formula & symmetry & system & theory & result \\
\hline
triclinic GeCSi$_4$(110) & No. 2 & 13.8 Å thin film & r2SCAN meta-GGA & ionization energy 5.02 eV \\
BC2N & P2221 & (110) surface, 10.2 Å film & MACE-MPA-0 (machine-learned potential) & surface energy 2.12 J/m2 \\